Calculated properties

| formula | space group | system | functional | result | experiment |
|---|---|---|---|---|---|
| monoclinic LiAlGeSiN4 | Pc | - | G0W0 with spin-orbit coupling | calculated bandgap energy 5.93 eV | - |
| TlCu6Pd25S14 | Pm | - | DFT (r2SCAN) | ΔEf -0.31 eV atom⁻¹ | - |
| antiperovskite Mg3AsN | Pm-3m | neutral N vacancy | r2SCAN with the RPA's correction | nitrogen vacancy energy E_vac with the random-phase approximation (RPA) correction 4.39 eV | - |
| Pt3Rh6Se16 | P-1 | (001) surface | r2SCAN+rVV10 | γ_surf 0.45 J m-2 | - |
| monoclinic Mg4Sc3Sb2N9 | C2/m | - | r2SCAN+rVV10 | magnetic moment 0.00 μ_B/atom | - |
| KC2PO4N4H6 | Fdd2 | - | a fit to the RPA's screening (on r2SCAN's bands) | inverse screening length 1.37 Å⁻¹ | - |
| orthorhombic AgInTe2 | Pna21 | - | hybrid DFT (HSE06) | calculated min. direct gap 1.06 eV | AgInTe2 (I-42d): smallest direct gap 1.12 eV (300 K, absorption) |
| tetragonal PbS4 | P41212 | - | r2SCAN+rVV10 | atomic volume 25.6 Å3/atom | - |
| CdBe3Se4 | I-42m | - | r2SCAN+rVV10 | shear modulus G 39 GPa; E-modulus 99 GPa | - |
| orthorhombic W2SeS3 (001) | Cmce | - | DFT (r2SCAN) | γ_surf 0.04 J m-2 | - |
| triclinic LuIn3O6 | P1 | - | DFT (r2SCAN) | atomic volume 13.3 Å3/atom | - |
| orthorhombic Cu2S | Cmcm | - | DFT (r2SCAN) | density 5.44 g/cm3; decomposition energy (negative if stable) 19 meV/atom; cohesive energy per atom 3.78 eV atom⁻¹ | Cu2S (phase not stated): cohesive energy 3.55 eV per atom (heats of formation); Cu2S (α, orthorhombic): density 5.8 g/cm³ |
| orthorhombic Cs2SnWN4 | Imm2 | - | r2SCAN+rVV10 | density 5.05 g/cm3; cohesive energy per atom 4.24 eV atom⁻¹ | - |
| monoclinic BiInSe2 (001) | P21/m | - | r2SCAN+rVV10 | γ_surf 0.26 J m-2 | - |
| cubic MgFeIr2 | Fm-3m | - | DFT (r2SCAN) | density 13.83 g/cm3; decomposition energy (negative if stable) 16 meV/atom; cohesive energy per atom 5.44 eV atom⁻¹; density of states at the Fermi energy 0.32 per eV per atom | - |
| Gd3Al5O12 | Ia-3d | - | PBEsol ΔSCF | Ce³⁺ Stokes shift 0.29 eV | - |